Computed values

According to ωB97M-V/SMD//B3LYP-D4 with 12 explicit outer waters and a learned potential's vibrations, the aqueous conversion of [Ge(C2H5O2)(OH)3] (tetrahedral, singlet, ligand bound by 1 alcohol O, protonated at alcohol O) to [Ge(C2H5O2)(OH)3(H2O)] (trigonal bipyramidal, singlet, ligand bound by 1 alcohol O, protonated at alcohol O) (balanced by liquid water; ligand, in any protonation state: ethylene glycol) (remark: not checked against measurements; unsure by about 10 kJ/mol) has a standard Gibbs free energy change at 25 °C of 11.0 kJ mol⁻¹.